At the r2SCAN level, cubic LuPdCuCd in F4̄3m shows an interband ε2 (0.5 eV) of 102, an interband ε2 (0.75 eV) of 55, an interband ε2 (1 eV) of 20, an interband ε2 (1.25 eV) of 9.1, an interband ε2 (1.5 eV) of 5.1 and an interband ε2 (2 eV) of 2.6.